PdTa2O6 in P42/mnm by DFT-r2SCAN (remark: doubtful: a missing or small moment may come from starting with too little spin, or none) → mean density of states in a window of roughly ±0.4 eV centred on EF 0.479 states/eV per atom
Y4In3GaO12 in P-1 by DFT-r2SCAN → lattice parameter a 5.418 Å, b 5.753 Å, lattice parameter c 8.024 Å, density 6.386 g cm⁻³, average nearest-neighbor distance 2.113 Å
NiFe8Pt3 in P2/m, no. 10 by HISS → volume per atom 13.8 A^3/atom
Cs4Au2AsSb in Amm2, no. 38 by PET-OMat-S (machine-learned potential) (remark: without LO-TO splitting) → highest phonon wavenumber at q = 0 (without LO–TO splitting) 191 1/cm
ScTaCoSi2 in C2/m, at 2 GPa by DFT-PBEsol → volume per atom 14.3 A^3/atom
BeHg3TeS3 in Amm2, no. 38 by DFT-PBEsol → R at 589 nm 32.04 %, real part of the complex refractive index at 589 nm 3.382, k (589 nm) 0.839, real part of the complex refractive index at 193 nm 2.111, k (193 nm) 1.869, E_onset (α = 10 μm⁻¹) 1.797 eV
Ta3Nb4Fe in P4/mmm, spins ferromagnetic by mBEEF → magnetic moment per atom 0.08 μB per atom
Na2AlH5 in P4/mmm, +1.2% biaxial strain in the (110) plane by DD-PBE0 → E_onset (α = 10 μm⁻¹) 7.246 eV, R at 589 nm 5.561 %, real part of the complex refractive index at 589 nm 1.617, k (589 nm) 0.000, real part of the complex refractive index at 193 nm 2.002, k (193 nm) 0.021